[optB88-vdW//rev-vdW-DF2] CH3NHC* dissociation to CH3NC* + H* at the (111) surface of iridium (remark: the same calculation in rev-vdW-DF2 missed its lab check): activation barrier relative to the adsorbed reactant = 1.35 eV
[r²SCAN+rVV10//rev-vdW-DF2] decomposition of the HF adsorbate to F and H adatoms on molybdenum (321) (remark: the same calculation in rev-vdW-DF2 missed its lab check): activation barrier relative to the adsorbed reactant = 0.13 eV, energy of the activated complex relative to the reactant in the gas phase = -0.54 eV
[RPBE//rev-vdW-DF2] reaction RhCp(CO)2* → Rh(CO)2* + (Cp)* on Rh(111) precovered with 1.9 (Cp) per nm², slab cell with a surface area of 1.57 nm² (remark: DFT didn't follow the whole path): activation barrier relative to the adsorbed reactant = 1.87 eV, energy of the activated complex relative to the reactant in the gas phase = 0.93 eV
[RPBE//rev-vdW-DF2] the reaction N2* → 2 N* on Ru(0001) precovered with 5.9 NH per nm², 1.02 nm² cell (remark: the barrier may be too high, as the path starts above the reactants' lowest state): activation barrier relative to the adsorbed reactant = 2.24 eV, ETS − E(separately adsorbed products) = 2.66 eV, energy of the activated complex relative to the reactant in the gas phase = 1.97 eV, transition-state destabilization relative to the clean surface, both energies referenced to the gas (positive = less stable) = 0.45 eV
[RPBE//rev-vdW-DF2] fragmentation of adsorbed AlH(CH3)F into AlHF and CH3 adspecies on Al-terminated RuAl(100): activation barrier relative to the adsorbed reactant = 1.39 eV, energy of the activated complex relative to the reactant in the gas phase = -0.38 eV
[rev-vdW-DF2] CH3CH2CHC* → CH3CHCHC* + H* step on ruthenium/silicon-terminated CsCl-type RuSi(110) (remark: this method missed its lab check): activation barrier relative to the adsorbed reactant = 1.30 eV
[optB88-vdW//rev-vdW-DF2] fragmentation of adsorbed CH3C(CH2)N into CH3CN and CH2 adspecies on Si-terminated CoSi2(111) (remark: the same calculation in rev-vdW-DF2 missed its lab check): activation barrier relative to the adsorbed reactant = 1.67 eV
[optB88-vdW//rev-vdW-DF2] the reaction cyclo[CH(SiCl)CHCHCHCH]* → (Cp)* + SiCl* on Si-terminated IrSi(011) (axes b < a < c) (remark: the same calculation in rev-vdW-DF2 missed its lab check): activation barrier relative to the adsorbed reactant = 0.70 eV
[RPBE//rev-vdW-DF2] fragmentation of adsorbed CH3NH2 into CH3 and NH2 adspecies on Si-terminated TaSi2(10-12): activation barrier relative to the adsorbed reactant = 1.68 eV, energy of the activated complex relative to the reactant in the gas phase = 1.26 eV
[optB88-vdW//rev-vdW-DF2] decomposition of chemisorbed or physisorbed CH3C(CH3)NCH to surface-bound CH3C(CH3)NC and H on Ni/Si-terminated NiSi(111) (remark: the same calculation in rev-vdW-DF2 missed its lab check): activation barrier relative to the adsorbed reactant = 1.31 eV
[optB88-vdW//rev-vdW-DF2] surface reaction cyclo[C(CH2CH3)(SiH)CHCHCHCH](ads) → EtCp(ads) + SiH(ads) on Ni-terminated δ-Ni2Si(100) (b < a < c setting) (remark: the same calculation in rev-vdW-DF2 missed its lab check): activation barrier relative to the adsorbed reactant = 0.64 eV
[RPBE//rev-vdW-DF2] decomposition of chemisorbed or physisorbed IrI3 to surface-bound IrI2 and I on Al/Ir-terminated IrAl(110): activation barrier relative to the adsorbed reactant = 0.05 eV